{"compound": "low-density amorphous InGaZnO₄ (4.75 g/cm³)", "system": "Ga atom (bonded to 4 O; 3.46 Å from the defect) at interstitial H (charge -1; as H on metal; nearest metals Zn at 1.7 Å, In at 1.8 Å, Zn at 2.9 Å, In at 3.2 Å and Ga at 3.3 Å)", "method": "r²SCAN", "remark": "such values missed their lab check; a learned potential made the glass; usually not the lowest form at this charge", "⁷¹Ga QCC (C_Q) [MHz]": 18.3, "electric field gradient asymmetry parameter": 0.59}